According to HSE06 ΔSCF on r²SCAN geometries, a B–H defect pair (B_Ga–H_i) in GaAs (charge -1, atom: As with 3 Ga at 2.41 to 2.42 Å, 2.2 Å from the defect) (remark: such values missed their lab check; one k-point can split like atoms by about 0.3 eV) has a core-level As 3d binding-energy shift (relative to the perfect crystal) of -0.94 eV.